DFT results

We ran transition-state theory on RPBE with PBEsol's prefactor on a single Ru adatom on Cu(100) with Ru in a quarter of its top layer (remark: not checked against measurements; the program warned about an electronic state; the slab's magnetism may be an artefact; the added element's arrangement is assumed) and found that its hopping rate per path in the easiest direction at 25 °C is 3.7e-05 s⁻¹, its hopping rate per path in the easiest direction at 100 °C is 0.10 s⁻¹, its hopping rate per path in the easiest direction at 250 °C is 850 s⁻¹ and its hopping rate per path in the easiest direction at 400 °C is 130000 s⁻¹.
We ran transition-state theory on PBEsol on isolated Ru_ad on Ti(0001) (biaxial tension, ε = 3%) (remark: not checked against measurements) and found that its hopping rate per path in the easiest direction at 25 °C is 4.8e+06 s⁻¹, its hopping rate per path in the easiest direction at 100 °C is 6.7e+07 s⁻¹, its hopping rate per path in the easiest direction at 250 °C is 1.4e+09 s⁻¹ and its hopping rate per path in the easiest direction at 400 °C is 7.2e+09 s⁻¹.
We ran transition-state theory on RPBE with r2SCAN+rVV10's prefactor on a single Pt adatom on one layer of pseudomorphic Pt on Ru(0001) (remark: not checked against measurements; the added element's arrangement is assumed) and found that its hopping rate per path in the easiest direction at 25 °C is 2.5e+09 s⁻¹, its hopping rate per path in the easiest direction at 100 °C is 9.1e+09 s⁻¹ and its hopping rate per path in the easiest direction at 250 °C is 3.9e+10 s⁻¹.
We ran transition-state theory on r2SCAN+rVV10 on a single Pt adatom on Si(111), with one H on each top Si atom (remark: this method missed its lab check on barriers; it lies within the top layers, so is no ordinary adatom) and found that its hopping rate per path in the easiest direction at 25 °C is 0.0037 s⁻¹, its hopping rate per path in the easiest direction at 100 °C is 3.2 s⁻¹, its hopping rate per path in the easiest direction at 250 °C is 7300 s⁻¹ and its hopping rate per path in the easiest direction at 400 °C is 530000 s⁻¹.
We ran transition-state theory on RPBE on a Fe adatom on Co(0001) (remark: the same calculation in r2SCAN+rVV10 missed its lab check on barriers) and found that its hopping rate per path in the easiest direction at 25 °C is 1.4e+10 s⁻¹ and its hopping rate per path in the easiest direction at 100 °C is 3.9e+10 s⁻¹.
We ran transition-state theory on RPBE with PBEsol's prefactor on a Co adatom on Mo(100) (remark: the same calculation in r2SCAN+rVV10 missed its lab check on barriers; the program warned about an electronic state; functionals disagree on its spin) and found that its hopping rate per path in the easiest direction at 25 °C is 0.00021 s⁻¹, its hopping rate per path in the easiest direction at 100 °C is 0.38 s⁻¹, its hopping rate per path in the easiest direction at 250 °C is 2000 s⁻¹ and its hopping rate per path in the easiest direction at 400 °C is 230000 s⁻¹.
When an Al adatom on Ta(110) is calculated with transition-state theory on PBEsol with r2SCAN+rVV10's prefactor (remark: the same calculation in r2SCAN+rVV10 missed its lab check on barriers), the hopping rate per path in the easiest direction at 25 °C is 1.2e+06 s⁻¹, the hopping rate per path in the easiest direction at 100 °C is 2.6e+07 s⁻¹, the hopping rate per path in the easiest direction at 250 °C is 8.5e+08 s⁻¹ and the hopping rate per path in the easiest direction at 400 °C is 5.9e+09 s⁻¹.
When a Ni adatom on W(100) is calculated with transition-state theory on RPBE with r2SCAN+rVV10's prefactor (remark: the same calculation in r2SCAN+rVV10 missed its lab check on barriers), the hopping rate per path in the easiest direction at 25 °C is 0.010 s⁻¹, the hopping rate per path in the easiest direction at 100 °C is 8.7 s⁻¹, the hopping rate per path in the easiest direction at 250 °C is 19000 s⁻¹ and the hopping rate per path in the easiest direction at 400 °C is 1.4e+06 s⁻¹.